First-principles data

amorphous InGaZnO₄, O atom (neighbours Zn at 1.87 Å (which has 4 O), In at 2.08 Å (5 O), In at 2.16 Å (6 O), Zn at 2.32 Å (4 O); 2.36 Å from the defect) at an O vacancy holding two H (charge +1; as two H on metals; the missing O was bonded to 2 In, 1 Ga and 1 Zn; nearest metals Ga at 2.1 Å, In at 2.2 Å, Zn at 2.3 Å, In at 2.5 Å and Zn at 3.2 Å) by LAK on r2SCAN geometries (remark: a learned potential made the glass; the structure isn't a minimum in HSE06; this form is never the stable one in HSE06) -> s-projected atomic spin population (PAW sphere) 0.007 electrons, p component of the local spin magnetization in the PAW sphere 0.166 electrons
ferroelectric Pca2_1 HfO₂(111) film sandwiched between Ru(0001) electrodes under short-circuit conditions, 4 cation planes thick, hcp Ru strained to fit the film, abrupt single-domain model, polarization counted from cubic fluorite, planes counted from the interface that the polarization points away from by r2SCAN+rVV10 (remark: not checked against measurements) -> LDOS at EF (cation plane 1) 0.11 per eV per cation, LDOS at EF (cation plane 2) 0.0056 per eV per cation, LDOS at EF (cation plane 3) 0.0067 per eV per cation, LDOS at EF (cation plane 4) 0.13 per eV per cation
GaAu₂ [Cmc2₁], r2SCAN structure, axes a < c < b by r2SCAN + spin-orbit coupling + Boltzmann transport with a constant mean free path (remark: the same calculation in r2SCAN missed its lab check) -> apparent carrier concentration from the magnitude of the mean Hall coefficient at 295 K 2.36 ×10²² cm⁻³, μH/λ at 295 K (mean free path λ in nm) 1.02 cm² V⁻¹ s⁻¹
the reaction AlH2* → AlH* + H* on Mo(110) by optB88-vdW//rev-vdW-DF2 (remark: this method puts whole depositions too far uphill) -> energy of reaction with all species adsorbed separately -0.15 eV
Cu₃Mg₂Si [P6₃/mmc] by r2SCAN + Boltzmann transport (remark: this method missed its lab check) -> ρa(295 K), phonon-limited 10.0 uOhm cm, c-axis phonon-limited resistivity at 295 K 4.35 uOhm cm, average electrical resistivity over crystal directions at 295 K, phonon scattering only 6.99 uOhm cm
α-cristobalite SiO₂(101) surface with 4.9 single silanol groups per nm², surface O atom (bonded to H and Si, and to Hf of the adsorbate; level with the adsorbate-free surface's top heavy atom) beside the adsorbed product of the step O-HfCl(OH)2* + H2O → O-Hf(OH)3* + HCl (earlier: HfCl4 binds at O-H and loses Cl as HCl, then H2O replaces the grafted group's Cl with OH, releasing HCl (twice)), coverage 0.61 per nm² by PBEsol ΔSCF on r2SCAN+rVV10 geometries (remark: its lab check passed, but had no case like this; the product may have lower forms) -> BE(O 1s) relative to E_vac of the surface prior to adsorption (single-line experimental calibration) 539.60 eV, oxygen 1s core-electron binding energy shift (ΔCEBE) from the same level in the substrate 1.66 eV
gas-phase dissociative ionization e⁻ + CF3COMe → CF3⁺ + CH3CO + 2 e⁻, parent molecule: 1,1,1-trifluoroacetone by B2GP-PLYP-D3(BJ)//ωB97X-D3(BJ) (remark: this method's mean absolute error is over its lab check's limit) -> thermochemical threshold at 0 K 12.54 eV
amorphous In-Zn oxide (In:Zn = 1:1), O atom (bonded to 3 In and 1 Zn at 2.05 to 2.39 Å), defect-free, quenched sample 4 by LAK on r2SCAN geometries (remark: such values missed their lab check; a learned potential made the glass) -> ¹⁷O NMR quadrupolar coupling parameter C_Q 2.33 MHz
AlIr [Pm-3m], free-standing wire, 1.47 nm across and running along [100],, 38 atoms per repeat, as Al19Ir19, 300 K, current along the wire by r2SCAN (remark: not checked against measurements) -> ballistic conductance for a Fermi level shift of -0.2 eV 14.6 G₀, ballistic conductance for a Fermi level shift of -0.1 eV 13.6 G₀, ballistic conductance for a Fermi level shift of +0.1 eV 15.0 G₀, ballistic conductance for a Fermi level shift of +0.2 eV 15.0 G₀
Si(100)-(2×1), with one Cl on each dimer atom, etch step (*Si)2(*SiCl)Si• + XeF2(g) → (*Si)2(*SiCl)SiF + XeF(g) (the dangling bond taking F from XeF2), 1.18 nm² cell by r2SCAN+rVV10 (remark: its k-points omit Γ, so the gap may be too wide) -> vacuum-aligned HOMO level of the starting slab -6.04 eV, lowest unoccupied level of the slab relative to the vacuum level before reaction -4.92 eV, vacuum-aligned highest occupied level of the product slab, free of gaseous products -6.27 eV, slab LUMO energy vs. vacuum after reaction, with any gas-phase product removed -4.77 eV
H interstitial in amorphous In-Zn-O (In:Zn = 1:2), 156-atom sample no. 1 by HSE06 (relaxed in HSE06) + transition-state theory with r2SCAN prefactors (remark: a learned potential made the glass; the activation energy is too high, to judge by measurements) -> defect diffusivity at 100 °C in charge state +1, as log10(D in cm²/s) -16.5, defect diffusivity at 200 °C in charge state +1, as log10(D in cm²/s) -13.3, defect diffusivity at 300 °C in charge state +1, as log10(D in cm²/s) -11.2, defect diffusivity at 400 °C in charge state +1, as log10(D in cm²/s) -9.8
copper [Fm-3m], free-standing (110) slab, 0.76 nm thick,, 6 atomic layers, with 5.5 N atoms/nm² adsorbed in an ordered layer on the top face by PBEsol on rescaled r2SCAN geometries -> N(EF) per atom of the conductor 0.212 states/(eV atom)
phosphorus-doped oxide (PSG) with 1 P per 8 Si (Si₃₂P₄O₇₄ cell), reaction P-O + H2 → P-H + H-O of one molecule with one P-O bond, at one 1.55 Å bond picked as typical, with the attacked P bonded to 4 O, and the leaving O to 1 P and 1 Si at an angle of 145° to the bond by rev-vdW-DF2 on r2SCAN+rVV10 geometries (remark: not checked against measurements; the glass is a bond-switching model) -> initial-state energy (molecule next to the bond) referenced to the free gas and the bare glass 0.21 eV
two-atom system of uncharged V and Nb in free space, lowest electronic state found, head-on collision, by centre-of-mass energy by scalar-relativistic CCSD(T) (remark: not checked against measurements) -> minimum approach distance at an energy of 1 eV 1.531 Å, minimum approach distance at an energy of 3 eV 1.480 Å, minimum approach distance at an energy of 10 eV 1.368 Å, minimum approach distance at an energy of 30 eV 1.213 Å, minimum approach distance at an energy of 100 eV 0.999 Å, minimum approach distance at an energy of 1000 eV 0.581 Å
aqueous hydrolysis of the silicon–nitrogen bond by H2O in silicon nitride modeled as the Si(NH₂)₃-NHSi(OH)₃ cluster, 3 further explicit waters, in pure water, associative path by ωB97M-V/SMD//B3LYP-D4 (remark: this method missed its lab check) -> ΔE(IM3, adduct) relative to separated reactants -61.6 kJ/mol, electronic energy of TS4 (H transfer) relative to the separated reactants -48.6 kJ/mol, electronic energy of the adduct formed as the fourth intermediate, taking the reactants at infinite separation as zero -59.3 kJ/mol, electronic energy of the fifth saddle point (breaking of the silicon–nitrogen bond) measured from the separated-reactant limit -40.3 kJ/mol, electronic energy of the exit-channel complex relative to the separated-reactant asymptote -134.4 kJ/mol
dissociation of adsorbed SiH₃CH₃ into adsorbed CH₃ and adsorbed SiH₃ on the Ru/Si-terminated (110) surface of CsCl-type RuSi by r2SCAN+rVV10//rev-vdW-DF2 (remark: not checked against measurements) -> energy of reaction with all species adsorbed separately 0.81 eV
gaseous RhBr3 by ωB97M-V//PBE0-D3(BJ) (remark: a ground state's spin is unsure) -> multiplicity of the most stable spin state 1
amorphous Ga-Zn mixed oxide with a molar Ga-to-Zn ratio of 2:1, 96 O atoms, defect-free, quenched sample 1 by r2SCAN (remark: not checked against measurements; a learned potential made the glass) -> standard deviation of the initial-state O 1s core-level shift across atoms 0.41 eV, minimum initial-state O 1s binding energy shift relative to the mean -0.83 eV, initial-state EB,max − ⟨EB⟩ for the O 1s level of these atoms 0.99 eV
decomposition of Ti(CH₃CH(CH₃)O)4* to Ti(CH₃CH(CH₃)O)3* and CH₃CH(CH₃)O* on the aluminum-terminated (110) surface of Al₃Ti by r2SCAN+rVV10//rev-vdW-DF2 (remark: this method puts whole depositions too far uphill) -> energy of reaction with all species adsorbed separately 0.19 eV
(001) face of bare monoclinic HfO₂, ordered monolayer of the phosphonic acid C10H6F17O3P (R-PO(OH)2 → RPO3H* + H*, R = 1H,1H,2H,2H-perfluorodecyl, H* on a surface anion), 2.53 molecules per nm², 2 per cell by BEEF-vdW on rev-vdW-DF2 geometries (remark: not checked against measurements; protons moved, so the layer isn't quite the equation's product; includes a rearrangement of the surface) -> reaction energy per molecule relative to the uncoated surface and gas-phase molecules (negative = favorable) -3.73 eV
wurtzite GaN [P63mc], F on N's site next to a vacancy of Ga, net spin 1 μB at charge +2 and 2 μB at charge +1 by r2SCAN (remark: the spin is unsure; may be a broken-symmetry spin state; one charge would lose its carrier to a band; such barriers missed their lab check, and real ones can be far lower) -> classical hole-capture energy barrier from the crossing of the configuration-coordinate curves, initial charge +1 0.15 eV, hole capture barrier from Marcus theory (initial charge state +1) 0.15 eV
OSG (SiCOH) with two methyl groups per three Si atoms (modeled as Si₂₇C₁₈O₄₅H₅₄), one He atom, at one cell's bottleneck, centred 1.88 Å from the nearest atom of the undisturbed glass, closest contact He to H 2.03 Å, at the transition state by r2SCAN+rVV10 (remark: the glass is a bond-switching model) -> atoms-in-molecules (AIM) charge on helium -0.02 e, largest atomic displacement u_max (glass atoms only) 0.26 Å, deformation energy of the glass 0.03 eV
polar orthorhombic (Pca21) Hf0.5Zr0.5O2 with Ca on 3.12% of the cation sites and compensating vacancies on 1.56% of the O sites, (111) film at -1% biaxial strain, one quasi-random Zr16Hf15CaO63 cell, lowest unconstrained path found for polarization reversal in 32 formula units by LDA (remark: not checked against measurements) -> energy barrier to polarisation reversal, ΔEb 40.6 meV per formula unit
Cu₂O(100) slab with 5.6 bridge-bonded OH per nm² (native Cu oxide model), reaction O-H* + Ru(EtCp)2 → O-Ru(EtCp)* + EtCpH (Ru(EtCp)2 = bis(ethylcyclopentadienyl)ruthenium), 1.43 nm² cell, gas at 10 Pa by transition-state theory on r2SCAN+rVV10 (remark: this method missed its lab check on sticking probabilities; with estimated vibrations) -> log10 of the net turnover frequency in s⁻¹ at 150 °C, neglecting competing reactions -15.1, log10 of the net turnover frequency in s⁻¹ at 250 °C, neglecting competing reactions -12.0, log10 of the net turnover frequency in s⁻¹ at 350 °C, neglecting competing reactions -9.8, log10 of the net turnover frequency in s⁻¹ at 450 °C, neglecting competing reactions -8.3
cyclo[CH(O)CH₂CH₂CHCHCH]_ads → cyclo[CCHCH(O)CH₂CH₂CH]_ads + H_ads at the tungsten (110) surface by r2SCAN+rVV10//rev-vdW-DF2 (remark: not checked against measurements) -> energy of reaction with all species adsorbed separately -0.69 eV
cobalt monosilicide [P2₁3], point defect Ge_Si by PBEsol (remark: not checked against measurements) -> formation energy relative to the most stable Ge site in the extreme Co-rich limit, where a native defect has zero formation energy 0.00 eV, formation energy relative to the most stable Ge site in the extreme Si-rich limit, where a native defect has zero formation energy 0.00 eV, E_f − E_f,min for Ge sites at mid-range chemical potentials 0.00 eV
rutile tin dioxide [P4₂/mnm], V_Sn-V_O, in its lowest form at each charge by HSE06 (remark: not checked against measurements) -> E_f(strained) − E_f(unstrained) for q = -2 at EF = E_VBM, hydrostatic ΔV/V0 = -1.5% 124 meV, E_f(strained) − E_f(unstrained) for q = -2 at EF = E_VBM, hydrostatic ΔV/V0 = +1.5% -159 meV, change in defect formation energy at -2% biaxial strain in the (001) plane for charge state -2, with the Fermi level at the VBM 252 meV, change in defect formation energy at +2% biaxial strain in the (001) plane for charge state -2, with the Fermi level at the VBM -422 meV, change in defect formation energy at -1% strain under uniaxial stress along [100] for charge state -2, most favorable orientation, Fermi level at the VBM 33 meV, change in defect formation energy at +1% strain under uniaxial stress along [100] for charge state -2, most favorable orientation, Fermi level at the VBM -34 meV
O vacancy in the near-interface region of SiO₂ on strained Si₀.₇₅Ge₀.₂₅(001) (matched to Si), 0.9 Å into the Si0.75Ge0.25 from interface 1, total charge 0, reaction: Si-Si + H2O → Si-OH + H-Si by r2SCAN+rVV10 (remark: one path at one site in one model; not checked against measurements) -> initial-state energy relative to the isolated neutral site and gas-phase H₂O -0.44 eV, saddle-point energy relative to the neutral site and H₂O at infinite separation 0.52 eV, EFS relative to neutral site + H₂O(g) -1.08 eV
pristine TiN(100), reaction [CH3O]* + Hf(NMe2)4 → NMe2* + [CH3O]Hf(NMe2)3 (Hf(NMe2)4 = tetrakis(dimethylamido)hafnium) at a full inhibitor layer of trimethoxy(propyl)silane (bound by Si(nPr)(OMe)3 → SiC5H13O2* + CH3O*; 1.7 per nm²), 1.78 nm² cell by r2SCAN+rVV10 (remark: an unconfirmed saddle) -> QTAIM charge of the reacting Ti atom at the transition state 1.96 e, QTAIM charge of the reacting O atom at the transition state -1.22 e, QTAIM charge of the reacting Hf atom at the transition state 2.47 e, QTAIM charge of the reacting N atom at the transition state -1.18 e
wurtzite aluminum nitride [P6₃mc], point defect Zn_Al, in its lowest form at each charge by r2SCAN (remark: not checked against measurements) -> lowest eigenvalue of the elastic dipole tensor in charge state 0 (positive for lattice expansion) 0.9 eV, intermediate eigenvalue of the elastic dipole tensor in charge state 0 (positive for lattice expansion) 6.5 eV, largest principal value of the elastic dipole tensor in charge state 0 (positive for lattice expansion) 6.5 eV
N-bound MoCl₄ fragment from the reaction of MoCl₅ with surface N-H (byproduct HCl) on amorphous Si₃N₄ having 4.3 NH₂ and 4.3 NH per nm², reaction MoCl4* + H2 → MoHCl3* + HCl, 1.16 nm² cell, gas at 10 Pa by transition-state theory on HSE06-D3(BJ)//r2SCAN+rVV10 (remark: not checked against measurements; its edge-sharing tetrahedra may be unusually reactive; one patch of a glass that a learned potential made; the adsorbed by-product has given its proton to another atom; the precursor's own reaction is doubtful; the slab has a lower form) -> log10 of the rate constant of the reverse reaction in s⁻¹ at 250 °C 8.5
gas-phase dissociation ZnCp2 → ZnCp + Cp by r2SCAN-D4//ωB97X-D3(BJ) (remark: not checked against measurements) -> 0 K bond dissociation energy 2.38 eV